DFT results

crystal & space group & theory & result \\
\hline
K3Cu2CoF9 & P4/mmm & r2SCAN+U & quadrupole coupling size (Co) 95.6 MHz; highest NQR line (Co) 20.5 MHz \\
LaMg2PtIn & I4mm & r2SCAN & quadrupole coupling size (Mg) 3.94 MHz; highest NQR line (Mg) 1.11 MHz; field gradient Vzz (In) -10.2 ×10²¹ V/m²; field gradient's asymmetry (In) 0.00; quadrupole coupling size (In) 190 MHz; highest NQR line (In) 31.7 MHz \\
MnSAt & No. 59 & r2SCAN+rVV10 & quadrupole coupling size (S) 7.47 MHz; highest NQR line (S) 4.05 MHz; field gradient Vzz (At) -91.0 ×10²¹ V/m²; field gradient's asymmetry (At) 0.33 \\
Sr$_2$Mg$_3$Zn$_2$ & No. 12 & r2SCAN & quadrupole coupling size (Zn) 6.40 MHz; highest NQR line (Zn) 1.76 MHz \\